Task: estimate the rev-vdW-DF2 result for NH substituting for S in freestanding monolayer 2H-WS₂ (remark: a lower bound, as the guest's own compounds aren't counted; not checked against measurements).
Answer: formation energy when neutral (W-rich, with N from N2 gas and H from H2 gas) -1.26 eV and formation energy when neutral (S-rich, with N from N2 gas and H from H2 gas) -0.01 eV

Task: estimate the rev-vdW-DF2 result for substitutional defect Sn_Mo in an unsupported 2H-MoTe₂ sheet one monolayer thick (remark: a lower bound, as the guest's own compounds aren't counted; not checked against measurements).
Answer: formation energy when neutral (Mo-rich, with Sn from α-Sn) 3.10 eV and formation energy when neutral (Te-rich, with Sn from α-Sn) 2.57 eV

Task: estimate the rev-vdW-DF2 result for Zn-for-Sn substitution in a freestanding 1T-phase SnS₂ monolayer (remark: a lower bound, as the guest's own compounds aren't counted; not checked against measurements).
Answer: formation energy when neutral (Sn-rich, with Zn from hcp Zn) 1.33 eV and formation energy when neutral (S-rich, with Zn from hcp Zn) 0.22 eV

Q: What does r2SCAN+rVV10 give for a free-standing 2H-WSe₂ monolayer containing F_Se next to V_Se in the opposite Se sublayer (remark: a lower bound, as the guest's own compounds aren't counted; not checked against measurements)?
A: The formation energy when neutral (W-rich, with F from F2 gas) is 0.40 eV and the formation energy when neutral (Se-rich, with F from F2 gas) is 2.02 eV.

Q: What does HSE06 hybrid DFT give for Zr adatom defect on a suspended 1T-ZrSe₂ monolayer (remark: depends on the cell's size; not checked against measurements)?
A: The formation energy when neutral (from hcp Zr) is 0.69 eV, the formation energy when neutral (Zr-rich) is 0.69 eV and the formation energy when neutral (Se-rich) is 5.39 eV.

Task: estimate the rev-vdW-DF2 result for NH on P's site in free-standing monolayer phosphorene (remark: not checked against measurements).
Answer: formation energy when neutral (from N2 gas, H2 gas and black P) 0.79 eV and formation energy when neutral (with P from the monolayer itself and the rest from the elements) 0.90 eV

Task: estimate the r2SCAN+rVV10 result for O on S's site in free-standing monolayer MoS2 (2H) under 2% biaxial tension (remark: a lower bound, as the guest's own compounds aren't counted; not checked against measurements).
Answer: formation energy when neutral (Mo-rich, with O from O2 gas) -2.44 eV and formation energy when neutral (S-rich, with O from O2 gas) -1.07 eV

Q: What does HSE06 hybrid DFT give for Ir on Pt's site beside a vacancy of Se in free-standing monolayer 1T-PtSe2 (remark: depends on the cell's size; a hybrid suits the metal reservoir poorly; not checked against measurements)?
A: The formation energy when neutral (from fcc Ir, fcc Pt and solid Se) is 2.51 eV.

Task: estimate the r2SCAN+rVV10 result for Ni on Hf's site in free-standing monolayer 1T-HfS2 (remark: a lower bound, as the guest's own compounds aren't counted; not checked against measurements).
Answer: formation energy when neutral (Hf-rich, with Ni from fcc Ni) 5.67 eV and formation energy when neutral (S-rich, with Ni from fcc Ni) 0.46 eV

Q: What does HSE06 hybrid DFT give for Sn_Se in free-standing puckered monolayer SnSe (remark: not checked against measurements)?
A: The formation energy when neutral (from α-Sn and solid Se) is 2.44 eV, the formation energy when neutral (Sn-rich) is 1.65 eV and the formation energy when neutral (Se-rich) is 3.23 eV.

Task: estimate the rev-vdW-DF2 result for freestanding monolayer h-BN with Sb substituted at the N site (remark: depends on the cell's size; a lower bound, as the guest's own compounds aren't counted; not checked against measurements).
Answer: formation energy when neutral (B-rich, with Sb from solid Sb) 3.65 eV and formation energy when neutral (N-rich, with Sb from solid Sb) 6.20 eV

Q: What does HSE06 hybrid DFT give for substitutional defect Ti_Se in an unsupported 2H-MoSe₂ sheet one monolayer thick (remark: a lower bound, as the guest's own compounds aren't counted; not checked against measurements)?
A: The formation energy when neutral (Mo-rich, with Ti from hcp Ti) is 1.21 eV and the formation energy when neutral (Se-rich, with Ti from hcp Ti) is 2.37 eV.